DFT results

* BaCaMgTe₃ (space group Cmcm), under biaxial strain of -3% in the (100) plane: r2SCAN meta-GGA E(ε) − E(0) 9.579 meV per atom, average in-plane stress (tensile positive) -1.534 GPa